Simulation summary

Sn3SSe2 (Immm) by LDA → Voigt–Reuss–Hill shear modulus 35.63 GPa, isotropic Young's modulus in the Voigt–Reuss–Hill (VRH) scheme 89.42 GPa, ν (Hill average) 0.255, longitudinal sound velocity vl (polycrystalline) 4.217 km/s, shear sound speed (polycrystalline) 2.419 km/s, elastic Debye temperature θD 274.2 K
BeMg2O3 (Imm2) by MACE-MPA-0 (machine-learned potential) → Voigt–Reuss–Hill shear modulus 64.78 GPa, isotropic Young's modulus in the Voigt–Reuss–Hill (VRH) scheme 167.7 GPa
ordered In0.5Ga0.5As0.5P0.5 (Pmm2) by PBEsol → Voigt–Reuss–Hill shear modulus 36.49 GPa, isotropic Young's modulus in the Voigt–Reuss–Hill (VRH) scheme 92.76 GPa
wurtzite AlP by PBEsol → Voigt–Reuss–Hill shear modulus 44.08 GPa, isotropic Young's modulus in the Voigt–Reuss–Hill (VRH) scheme 113.1 GPa, single-crystal elastic constant C11 152.1 GPa, single-crystal elastic constant C12 61.23 GPa, single-crystal elastic constant C13 45.92 GPa
MnTi2SnO6 (R3) by CHGNet 0.3.0 (machine-learned potential) → Voigt–Reuss–Hill shear modulus 40.07 GPa, isotropic Young's modulus in the Voigt–Reuss–Hill (VRH) scheme 107.5 GPa, single-crystal elastic constant C11 204.9 GPa, single-crystal elastic constant C12 108.1 GPa, single-crystal elastic constant C13 72.28 GPa, single-crystal elastic constant C33 138.4 GPa
Ni3Ag3Sn2 (Pm) by PET-OMat-S (machine-learned potential) → Voigt–Reuss–Hill shear modulus 27.91 GPa, isotropic Young's modulus in the Voigt–Reuss–Hill (VRH) scheme 77.12 GPa, ν (Hill average) 0.382, longitudinal sound velocity vl (polycrystalline) 3.910 km/s, shear sound speed (polycrystalline) 1.710 km/s, elastic Debye temperature θD 228.0 K
AgAu2N (P4/mmm) by PET-OMat-S (machine-learned potential) → Voigt–Reuss–Hill shear modulus 16.00 GPa, isotropic Young's modulus in the Voigt–Reuss–Hill (VRH) scheme 45.14 GPa, single-crystal elastic constant C11 171.4 GPa, single-crystal elastic constant C12 77.24 GPa, single-crystal elastic constant C13 40.30 GPa, single-crystal elastic constant C33 122.1 GPa
Y2PTe2O (P-3m1) by MACE-MPA-0 (machine-learned potential) → Voigt–Reuss–Hill shear modulus 33.04 GPa, isotropic Young's modulus in the Voigt–Reuss–Hill (VRH) scheme 86.40 GPa, single-crystal elastic constant C11 104.2 GPa, single-crystal elastic constant C12 45.47 GPa, single-crystal elastic constant C13 65.56 GPa, single-crystal elastic constant C33 124.2 GPa
YTe (P63/mmc) by PET-OMAD-S (machine-learned potential) → Voigt–Reuss–Hill shear modulus 28.58 GPa, isotropic Young's modulus in the Voigt–Reuss–Hill (VRH) scheme 74.30 GPa, total energy with respect to the P-6m2 structure 12.02 meV atom⁻¹
LiBa2ReO6 (Fm-3m), with the lattice vectors of LiSr2ReO6 by r²SCAN → Voigt–Reuss–Hill shear modulus 70.46 GPa, isotropic Young's modulus in the Voigt–Reuss–Hill (VRH) scheme 183.3 GPa, single-crystal elastic constant C11 218.3 GPa, single-crystal elastic constant C12 121.0 GPa, single-crystal elastic constant C44 90.31 GPa
Fe3CoB4 (Imm2) by MACE-MPA-0 (machine-learned potential) → Voigt–Reuss–Hill shear modulus 166.9 GPa, isotropic Young's modulus in the Voigt–Reuss–Hill (VRH) scheme 410.5 GPa, ν (Hill average) 0.230, longitudinal sound velocity vl (polycrystalline) 8.127 km/s, shear sound speed (polycrystalline) 4.813 km/s, elastic Debye temperature θD 801.3 K
Au4In7Bi (Amm2) by PET-OMat-S (machine-learned potential) → Voigt–Reuss–Hill shear modulus 13.80 GPa, isotropic Young's modulus in the Voigt–Reuss–Hill (VRH) scheme 37.74 GPa, ν (Hill average) 0.367, longitudinal sound velocity vl (polycrystalline) 2.603 km/s, shear sound speed (polycrystalline) 1.192 km/s, elastic Debye temperature θD 135.6 K
ordered Ca2Sb0.5As0.5 (I4mm) by PBE+D3 → Voigt–Reuss–Hill shear modulus 29.39 GPa, isotropic Young's modulus in the Voigt–Reuss–Hill (VRH) scheme 69.79 GPa, single-crystal elastic constant C11 69.09 GPa, single-crystal elastic constant C12 16.03 GPa, single-crystal elastic constant C13 16.84 GPa, single-crystal elastic constant C33 102.3 GPa
YSc2AlN4 (R-3m) by MACE-MPA-0 (machine-learned potential) → Voigt–Reuss–Hill shear modulus 120.1 GPa, isotropic Young's modulus in the Voigt–Reuss–Hill (VRH) scheme 297.1 GPa, single-crystal elastic constant C11 351.3 GPa, single-crystal elastic constant C12 121.8 GPa, single-crystal elastic constant C13 86.26 GPa, single-crystal elastic constant C33 400.0 GPa
Ga2InN3 (Immm) by PBEsol → Voigt–Reuss–Hill shear modulus 120.4 GPa, isotropic Young's modulus in the Voigt–Reuss–Hill (VRH) scheme 302.2 GPa, ν (Hill average) 0.256, longitudinal sound velocity vl (polycrystalline) 6.860 km/s, shear sound speed (polycrystalline) 3.932 km/s
SiGe5 (P2_1) by PET-MAD-S 1.6 (machine-learned potential) → Voigt–Reuss–Hill shear modulus 45.32 GPa, isotropic Young's modulus in the Voigt–Reuss–Hill (VRH) scheme 108.7 GPa, ν (Hill average) 0.199, empirical-model Hv 6.843 GPa, longitudinal sound velocity vl (polycrystalline) 4.761 km/s, shear sound speed (polycrystalline) 2.919 km/s